Simulation summary

| Crystal | Symmetry | System | Functional | Remark | Result |
|---|---|---|---|---|---|
| polar orthorhombic (Pca21) HfO2 with Lu on 6.25% of the cation sites and compensating vacancies on 1.56% of the O sites | - | (001) film at -2% biaxial strain, one quasi-random Hf30Lu2O63 cell, uniform polarization reversal with the polar and spacer layers swapping roles | DFT-PBEsol | not checked against measurements | activation barrier for ferroelectric switching 65.7 meV per formula unit; energy of the switched state referenced to the as-built state, dopants staying on the same sites 19.6 meV per formula unit; P_s = ΔP/2 along the c axis 55.4 μC/cm2 |
| SiO2 on strained Si0.5Ge0.5(001), lattice-matched in-plane to Si | - | Si dangling bond (backed by two Si and one Ge, a centre of the Pb family) with added F near the interface, 0.9 Å into the Si0.5Ge0.5 from interface 1 | HISS | one site in one model; the site was built around H, so may be tight; a lower structure may be missing; not checked against measurements | binding energy of F relative to a free F atom (positive if bound), charge state 0 before and after binding 5.73 eV; binding energy of F in the p-type limit (E_F at the Si0.5Ge0.5 VBM, free-atom reference, positive if bound) 5.73 eV; E_b vs. free F atom (E_F = E_v + E_g/2 in Si0.5Ge0.5, > 0 if bound) 5.73 eV; fluorine binding energy referenced to the isolated atom in the n-type limit (Fermi energy at the CBM of Si0.5Ge0.5, positive if favorable) 5.37 eV |
| MoP | P-6m2 | K migration by the vacancy mechanism, on Mo's site, paired with a vacancy of Mo | optB86b-vdW on r2SCAN geometries | the same calculation in r2SCAN missed its lab check; a structure wasn't relaxed in its final electronic state; an upper bound | extrinsic diffusion activation energy (fixed vacancy concentration) 3.49 eV |
| Pd substituting for one Ti atom 4.5 Å beneath the Si-terminated (021) surface of C49-TiSi2 | - | axes a < c < b | rev-vdW-DF2 | this method missed its lab check on pure metals; the real surface would probably be partly covered by its own adatoms | substitution energy of Pd for Ti relative to bulk Pd and bulk Ti 2.42 eV |
| amorphous multicomponent oxide with In, Ga and Zn cations in a mole ratio of 2:3:1 | - | O atom (bonded to 1 In and 3 Ga; 2.97 Å from the defect) at an O vacancy holding one H (charge +1; as H on metal; the missing O was bonded to 1 In, 1 Ga and 2 Zn; nearest metals Zn at 1.9 Å, Zn at 2.0 Å, Ga at 2.1 Å, In at 2.4 Å and In at 3.3 Å) | DFT (r2SCAN) | such values missed their lab check; a learned potential made the glass | ¹⁷O NMR quadrupolar coupling parameter C_Q 3.06 MHz; η_Q 0.44 |
| cubic Y2O3 | Ia-3, cubic | H at an interstitial site next to H at an interstitial site, charge +1, spin 1/2, about C1 symmetry | r2SCAN on HSE06 geometries | this charge is never the stable one | total hydrogen spin population 0.56 electrons; total oxygen spin population 0.44 electrons; total yttrium spin population 0.00 electrons |
| C6H6* → c-[CCHCHCHCHCH]* + H* step on the Pt(111) slab | - | - | r2SCAN+rVV10//rev-vdW-DF2 | not checked against measurements | reaction energy for separately adsorbed reactants and products 0.77 eV |
| Mo | Im-3m, cubic | pair of substitutional ruthenium (replacing molybdenum) and interstitial oxygen atoms, 108-site supercell, 4.84 Å apart, sharing 1 host neighbour, O beside 6 Mo | DFT (r2SCAN) | - | minimum O-Mo distance 1.96 angstrom |